According to r²SCAN, rhombohedral La8Ir3PdAu4 [R-3m] has a lanthanum 5d occupation number per atom of 2.1, a DOS-weighted average of E − E_F over occupied La 5d states of -2.54 eV, a lanthanum 4f occupation number per atom of 0.2, a DOS-weighted average of E − E_F over occupied La 4f states of -2.28 eV, an iridium 5d occupation number per atom of 8.1 and a DOS-weighted average of E − E_F over occupied Ir 5d states of -2.56 eV.

According to r²SCAN+rVV10, tetragonal LaYAg2Bi4 [P4mm] has a lanthanum 5d occupation number per atom of 2.2, a DOS-weighted average of E − E_F over occupied La 5d states of -2.30 eV, a lanthanum 4f occupation number per atom of 0.2, a DOS-weighted average of E − E_F over occupied La 4f states of -1.29 eV, an yttrium 4d occupation number per atom of 2.1 and a DOS-weighted average of E − E_F over occupied Y 4d states of -2.34 eV.

At the r²SCAN+U level, tetragonal ZnMn2F6 [P42/mnm] shows a zinc 3d occupation number per atom of 10, a normalized first moment of the occupied Zn 3d projected density of states about the VBM of -4.52 eV, a manganese 3d occupation number per atom of 5.1, a normalized first moment of the occupied Mn 3d projected density of states about the VBM of -1.67 eV, a fluorine 2p occupation number per atom of 5.8 and a normalized first moment of the occupied F 2p projected density of states about the VBM of -4.45 eV.

At the r²SCAN level, CaPd4Ga2 [P42/mnm] shows a palladium 4d occupation number per atom of 9.3, a DOS-weighted average of E − E_F over occupied Pd 4d states of -3.02 eV, a gallium 4s occupation number per atom of 1.3, a DOS-weighted average of E − E_F over occupied Ga 4s states of -6.74 eV, a gallium 4p occupation number per atom of 2.2 and a DOS-weighted average of E − E_F over occupied Ga 4p states of -3.15 eV.

According to r²SCAN+rVV10, BaPtBi2 [Cmcm] has a bismuth 6p occupation number per atom of 3.7 and a DOS-weighted average of E − E_F over occupied Bi 6p states of -2.96 eV.

According to r²SCAN+U, tetragonal Ba2LaUO6 [I4/m] has a barium 5p occupation number per atom of 5.9, a normalized first moment of the occupied Ba 5p projected density of states about the VBM of -12.42 eV, a lanthanum 5d occupation number per atom of 1.2, a normalized first moment of the occupied La 5d projected density of states about the VBM of -3.39 eV, a lanthanum 4f occupation number per atom of 0.3 and a normalized first moment of the occupied La 4f projected density of states about the VBM of -2.42 eV.

According to r²SCAN+rVV10, tetragonal Ba2IrN [P4/mmm] has a barium 5p occupation number per atom of 5.9, a DOS-weighted average of E − E_F over occupied Ba 5p states of -13.96 eV, an iridium 5d occupation number per atom of 7.8, a DOS-weighted average of E − E_F over occupied Ir 5d states of -2.86 eV, a nitrogen 2p occupation number per atom of 4.2 and a DOS-weighted average of E − E_F over occupied N 2p states of -4.79 eV.

According to r²SCAN+rVV10, KCaTaS4 [P21/m] has a potassium 3p occupation number per atom of 6.0, a normalized first moment of the occupied K 3p projected density of states about the VBM of -12.70 eV, a tantalum 5d occupation number per atom of 3.7, a sulfur 3p occupation number per atom of 4.8 and a normalized first moment of the occupied S 3p projected density of states about the VBM of -1.73 eV.

At the r²SCAN level, LaPtAlGe2 [I4mm] shows an aluminum 3p occupation number per atom of 2.0, a DOS-weighted average of E − E_F over occupied Al 3p states of -3.80 eV, a germanium 4s occupation number per atom of 1.4, a DOS-weighted average of E − E_F over occupied Ge 4s states of -8.75 eV, a germanium 4p occupation number per atom of 2.7 and a DOS-weighted average of E − E_F over occupied Ge 4p states of -3.56 eV.

At the r²SCAN level, monoclinic Mo2CoNi6 [C2/m] shows a molybdenum 4d occupation number per atom of 5.4, a DOS-weighted average of E − E_F over occupied Mo 4d states of -3.37 eV, a cobalt 3d occupation number per atom of 7.8, a DOS-weighted average of E − E_F over occupied Co 3d states of -2.51 eV, a nickel 3d occupation number per atom of 8.8 and a DOS-weighted average of E − E_F over occupied Ni 3d states of -2.20 eV.

At the r²SCAN level, rhombohedral MgCu6Al8 [R-3] shows a copper 3d occupation number per atom of 9.7, a DOS-weighted average of E − E_F over occupied Cu 3d states of -4.63 eV, an aluminum 3p occupation number per atom of 2.5 and a DOS-weighted average of E − E_F over occupied Al 3p states of -4.19 eV.

According to r²SCAN+U, orthorhombic Mn2O(PO4)2 [Pnma] has a manganese 3d occupation number per atom of 4.8, a normalized first moment of the occupied Mn 3d projected density of states about the VBM of -4.20 eV, a phosphorus 3p occupation number per atom of 1.0, a normalized first moment of the occupied P 3p projected density of states about the VBM of -5.26 eV, an oxygen 2p occupation number per atom of 4.9 and a normalized first moment of the occupied O 2p projected density of states about the VBM of -3.09 eV.

According to r²SCAN+rVV10, monoclinic Tl3CeAc2Te6 [C2/m] has an actinium 6d occupation number per atom of 1.9, an actinium 5f occupation number per atom of 0.4, a normalized first moment of the occupied Ac 5f projected density of states about the VBM of -2.97 eV, a tellurium 5s occupation number per atom of 1.7, a normalized first moment of the occupied Te 5s projected density of states about the VBM of -10.49 eV and a tellurium 5p occupation number per atom of 4.5.

At the r²SCAN+rVV10 level, monoclinic KBaInSb2 [C2/m] shows a potassium 3p occupation number per atom of 6.0, a normalized first moment of the occupied K 3p projected density of states about the VBM of -14.75 eV, a barium 5p occupation number per atom of 6.0, a normalized first moment of the occupied Ba 5p projected density of states about the VBM of -13.70 eV, an indium 5s occupation number per atom of 1.2 and a normalized first moment of the occupied In 5s projected density of states about the VBM of -5.64 eV.

At the r²SCAN level, tetragonal Sc5RuAu4 [P4/mmm] shows a scandium 3d occupation number per atom of 1.9, a DOS-weighted average of E − E_F over occupied Sc 3d states of -2.36 eV, a ruthenium 4d occupation number per atom of 7.5, a DOS-weighted average of E − E_F over occupied Ru 4d states of -2.06 eV, a gold 5d occupation number per atom of 9.6 and a DOS-weighted average of E − E_F over occupied Au 5d states of -5.25 eV.

At the r²SCAN level, monoclinic Ba4SrAg [C2/c] shows a barium 5p occupation number per atom of 6.0, a DOS-weighted average of E − E_F over occupied Ba 5p states of -14.72 eV, a silver 4d occupation number per atom of 9.9 and a DOS-weighted average of E − E_F over occupied Ag 4d states of -4.95 eV.

At the r²SCAN level, tetragonal BaPt2P2 [I4/mmm] shows a barium 5p occupation number per atom of 6.0, a DOS-weighted average of E − E_F over occupied Ba 5p states of -13.50 eV, a platinum 5d occupation number per atom of 8.9, a DOS-weighted average of E − E_F over occupied Pt 5d states of -4.03 eV, a phosphorus 3p occupation number per atom of 3.8 and a DOS-weighted average of E − E_F over occupied P 3p states of -4.32 eV.

At the r²SCAN+rVV10 level, cubic Ca4P [Pm-3m] shows a phosphorus 3p occupation number per atom of 5.0 and a DOS-weighted average of E − E_F over occupied P 3p states of -2.62 eV.

According to r²SCAN, orthorhombic Ru2RhGa3 [Cmmm] has a gallium 4p occupation number per atom of 2.0 and a DOS-weighted average of E − E_F over occupied Ga 4p states of -4.08 eV.

According to r²SCAN, orthorhombic TaRhSi [Pnma] has a tantalum 5d occupation number per atom of 4.0, a DOS-weighted average of E − E_F over occupied Ta 5d states of -2.83 eV, a rhodium 4d occupation number per atom of 8.3, a DOS-weighted average of E − E_F over occupied Rh 4d states of -3.57 eV, a silicon 3p occupation number per atom of 2.9 and a DOS-weighted average of E − E_F over occupied Si 3p states of -4.32 eV.

According to r²SCAN+rVV10, triclinic C23H40N2O5 [P1] has a nitrogen 2p occupation number per atom of 3.8 and a normalized first moment of the occupied N 2p projected density of states about the VBM of -4.78 eV.

At the r²SCAN+rVV10 level, orthorhombic Y5PtBi2 [Pnma] shows a bismuth 6p occupation number per atom of 3.8 and a DOS-weighted average of E − E_F over occupied Bi 6p states of -3.09 eV.

According to r²SCAN, tetragonal Ca5Ag3 [I4/mcm] has a silver 4d occupation number per atom of 9.9 and a DOS-weighted average of E − E_F over occupied Ag 4d states of -5.03 eV.

According to r²SCAN, monoclinic In8Ga2Sn [C2/m] has an indium 5s occupation number per atom of 1.3, a DOS-weighted average of E − E_F over occupied In 5s states of -4.60 eV, an indium 5p occupation number per atom of 1.7, a DOS-weighted average of E − E_F over occupied In 5p states of -3.71 eV, a gallium 4s occupation number per atom of 1.3 and a DOS-weighted average of E − E_F over occupied Ga 4s states of -5.50 eV.